First-principles data

RPBE gives Cu(100)-supported Ta4 cluster (unreacted with the surface) (remark: the same calculation in r2SCAN+rVV10 missed its lab check) an energy of the heaped or upright form less the flat-lying form of 0.93 eV.
PBEsol predicts that a 6-atom Au cluster on Rh(111) (unreacted with the surface) (remark: the same calculation in r2SCAN+rVV10 missed its lab check; a larger cell may hold a lower, longer shape) has an energy of the heaped or upright form less the flat-lying form of 0.61 eV.
HSE06+D3(BJ)//r2SCAN+rVV10 predicts that a 6-atom Cu cluster on fluorinated α-Al2O3(0001), with 15.3 bridging F per nm² (unreacted with the surface) (remark: the same calculation in r2SCAN+rVV10 missed its lab check) has an energy of the heaped or upright form less the flat-lying form of 0.29 eV.
PBEsol predicts that Sn_6/c-TaN(100) (clean surface, distorted cubic substrate) (unreacted with the surface) (remark: the same calculation in r2SCAN+rVV10 missed its lab check; a soft, vacancy-free slab, unlike the real crystal) has an energy of the heaped or upright form less the flat-lying form of 0.14 eV.
r2SCAN+rVV10 gives In_4 cluster on the clean Ti-terminated TiN(111) surface (unreacted with the surface) (remark: this method missed its lab check; a larger cell may hold a lower, longer shape; the slab's magnetism may be an artefact) an energy of the heaped or upright form less the flat-lying form of 1.04 eV.
PBEsol predicts that 2-atom Mo cluster on α-SiO2(101) (cristobalite) with a surface Cl density of 4.9 nm⁻² (unreacted with the surface) (remark: the same calculation in r2SCAN+rVV10 missed its lab check; rests on an intact structure that is metastable against reacting with the surface) has an energy of the heaped or upright form less the flat-lying form of 0.01 eV.
rev-vdW-DF2 gives Al_6 cluster on the clean m-HfO2(-111) surface (unreacted with the surface) (remark: the same calculation in r2SCAN+rVV10 missed its lab check; the flat form isn't level) an energy of the heaped or upright form less the flat-lying form of -0.44 eV.
r2SCAN+rVV10 gives W(110)-supported Al5 cluster (unreacted with the surface) (remark: this method missed its lab check) an energy of the heaped or upright form less the flat-lying form of 0.99 eV.
r2SCAN+rVV10 gives Ru(0001)-supported Au3 cluster (unreacted with the surface) (remark: this method missed its lab check; the program warned about an electronic state) an energy of the heaped or upright form less the flat-lying form of 1.21 eV.
PBEsol predicts that Sb_5 on graphene (unreacted with the surface) (remark: the same calculation in r2SCAN+rVV10 missed its lab check) has an energy of the heaped or upright form less the flat-lying form of -1.02 eV.
HSE06+D3(BJ)//r2SCAN+rVV10 gives Cu_4/Si(100)-(2×1) with each dimer capped by one NH2 and one H, all NH2 groups lying along one side of the row (unreacted with the surface) (remark: the same calculation in r2SCAN+rVV10 missed its lab check; may include a change of the surface itself; an atom lies within the surface; rests on an intact structure that is metastable against reacting with the surface) an energy of the heaped or upright form less the flat-lying form of -0.01 eV.
r2SCAN+rVV10 gives a 4-atom Mo cluster on bare TaC(100) (unreacted with the surface) (remark: this method missed its lab check) an energy of the heaped or upright form less the flat-lying form of 2.97 eV.
RPBE predicts that a 4-atom Pt cluster on Mo(110) (unreacted with the surface) (remark: the same calculation in r2SCAN+rVV10 missed its lab check) has an energy of the heaped or upright form less the flat-lying form of 1.95 eV.
RPBE predicts that Ir(111)-supported Pt5 cluster (unreacted with the surface) (remark: the same calculation in r2SCAN+rVV10 missed its lab check; a larger cell may hold a lower, longer shape) has an energy of the heaped or upright form less the flat-lying form of 0.63 eV.
r2SCAN+rVV10 gives an adsorbed copper cluster of 3 atoms on clean RuO2(110) (unreacted with the surface) (remark: this method missed its lab check; the slab's magnetism may be an artefact) an energy of the heaped or upright form less the flat-lying form of 0.44 eV.
PBEsol gives copper cluster (n = 4) on a monolayer MoSe2 support (unreacted with the surface) (remark: the same calculation in r2SCAN+rVV10 missed its lab check) an energy of the heaped or upright form less the flat-lying form of 0.04 eV.
r2SCAN+rVV10 gives a 6-atom Cu cluster on a free monolayer of MoS2, with one top S in 16 missing (unreacted with the surface) (remark: this method missed its lab check; the flat form isn't level) an energy of the heaped or upright form less the flat-lying form of -1.33 eV.
r2SCAN+rVV10 predicts that antimony cluster (n = 6) on a monolayer WS2 support (unreacted with the surface) (remark: this method missed its lab check; the flat form isn't level) has an energy of the heaped or upright form less the flat-lying form of -1.92 eV.
r2SCAN+rVV10 gives an adsorbed platinum cluster of 3 atoms on clean AlN(10-10) (unreacted with the surface) (remark: this method missed its lab check) an energy of the heaped or upright form less the flat-lying form of 0.86 eV.
rev-vdW-DF2 predicts that antimony cluster (n = 2) on a monolayer WSe2 support (unreacted with the surface) (remark: the same calculation in r2SCAN+rVV10 missed its lab check) has an energy of the heaped or upright form less the flat-lying form of 0.07 eV.
r2SCAN+rVV10 gives a 6-atom Ti cluster on bare MgO(100) (unreacted with the surface) (remark: this method missed its lab check; the program warned about an electronic state) an energy of the heaped or upright form less the flat-lying form of -0.95 eV.
PBEsol gives a 2-atom W cluster on bare GaN(10-10) (unreacted with the surface) (remark: the same calculation in r2SCAN+rVV10 missed its lab check; rests on an intact structure that is metastable against reacting with the surface) an energy of the heaped or upright form less the flat-lying form of 2.40 eV.
r2SCAN+rVV10 predicts that Pt_3 cluster on an h-BN monolayer (unreacted with the surface) (remark: this method missed its lab check) has an energy of the heaped or upright form less the flat-lying form of -1.63 eV.
PBEsol gives the Cu_2 cluster on a 1T-SnS2 monolayer (unreacted with the surface) (remark: the same calculation in r2SCAN+rVV10 missed its lab check; a much lower form may have been missed; the flat form isn't level) an energy of the heaped or upright form less the flat-lying form of 2.15 eV.
r2SCAN+rVV10 predicts that Rh_5/β-Si3N4(0001) (bare surface) (unreacted with the surface) (remark: this method missed its lab check; the surface is metastable, as it has a lower form; the flat form isn't level) has an energy of the heaped or upright form less the flat-lying form of 0.87 eV.